Computed values

[rSCAN] CdHgTe2 (R3m), (11-20) surface, 7.1 Å film: calculated band gap = 1.3 eV
[GLLB-SC] Ge2SeTe (Cm), (010) surface, 6.1 Å film: calculated band gap = 1.3 eV